Simulation summary

At the r2SCAN meta-GGA level, Bi2Ca5O2 (P4/mmm, #123) shows a formation energy from the elements of -2.00 eV atom⁻¹.
At the mBEEF level, Al4CuCoTa4 (Amm2, #38) (remark: doubtful: it includes the strain energy of another functional's geometry) shows a formation energy from the elements of -0.28 eV atom⁻¹.
At the DFT (PBEsol) level, Ga2In2NAs3 (Cm, #8) shows a formation energy from the elements of -0.14 eV atom⁻¹.
At the HSE06 hybrid DFT level, La2B3C (Imm2) shows a formation energy from the elements of -0.19 eV atom⁻¹.
At the PBEsol+D3(BJ) level, K2TeBr3Cl3 (Cm, #8) shows a formation energy from the elements of -1.61 eV atom⁻¹.
At the DFT (PBEsol) level, Zn3SSeTe (Cm, #8) shows a formation energy from the elements of -0.60 eV atom⁻¹.
According to r2SCAN+D4, Li4Rb2KCsTe4 (I4mm, #107) has a formation energy from the elements of -1.24 eV atom⁻¹.
According to HSE06 hybrid DFT, Zn4YBa (Immm, #71) (remark: doubtful: it relaxed to a cell whose proportions differ from the given one's by over 8%) has a formation energy from the elements of -0.22 eV atom⁻¹.
At the MACE-MPA-0+D3(BJ) (machine-learned potential) level, Pb2Mg4Se5S (C2/m, #12) shows a formation energy from the elements of -1.07 eV atom⁻¹.
At the DFT (PBEsol) level, TaLaSr2O6 (R-3, #148) shows a formation energy from the elements of -3.15 eV atom⁻¹.
According to HSE06 hybrid DFT, TiW2 (Fd-3m) (remark: doubtful: it includes the strain energy of another functional's geometry) has a formation energy from the elements of 0.05 eV atom⁻¹.
At the DFT-LDA level, YAuO2 (R-3m) shows a formation energy from the elements of -2.48 eV atom⁻¹.